First-principles data

According to DFT (r2SCAN), B-doped wurtzite Al$_{0.67}$Sc$_{0.33}$N with B on 16.7% of cation sites ((0001) film at +1% biaxial strain, one quasi-random Al24Sc16B8N48 cell) (remark: the same calculation in r2SCAN+rVV10 missed its lab check) has a high-frequency dielectric constant perpendicular to the c axis of 5.26 and a high-frequency dielectric constant parallel to the c axis of 5.38.

According to r2SCAN-D4//ωB97X-D3(BJ), the gas-phase dissociation SnCl3(NEt2) → SnCl3 + NEt2 (remark: not checked against measurements) has a bond dissociation energy D_0 of 2.21 eV.